{"compound": "Ca2Ir3Ga", "space_group": "R-3m, #166", "system": "(0001)-oriented surface", "method": "RPBE", "non-dissociative N2 adsorption energy with the RPBE functional [eV]": -0.15}
{"compound": "YNi4Ge", "space_group": "Cccm, #66", "system": "(110)-oriented surface", "method": "RPBE", "non-dissociative N2 adsorption energy with the RPBE functional [eV]": -0.89}
{"compound": "LiNb7O12", "space_group": "P21/c", "system": "(010) surface", "method": "RPBE", "non-dissociative N2 adsorption energy with the RPBE functional [eV]": -0.11}
{"compound": "EuTl3", "space_group": "P63/mmc, #194", "system": "(10-10)-oriented surface", "method": "RPBE", "non-dissociative N2 adsorption energy with the RPBE functional [eV]": -0.08}